Calculated properties

A neutral S vacancy (V$_\text{S}$) in Ac$_{2}$SH$_{4}$ (space group #166) (49 atoms per supercell) was studied in DFT-HSE06, where its calculated maximum bandgap in the neighbourhood of the Fermi energy equals 1.989 eV and its calculated E$_{gap}$ (HOMO-LUMO) equals 1.229 eV. Within DFT-HSE06, Si incorporated on the Ti sublattice (Si$_\text{Ti}$) in SnTi$_{3}$ (space group #221) (substitution level 1/24) is found to have a density of states within about 0.4 eV of the Fermi energy of 0.857 states/eV per atom.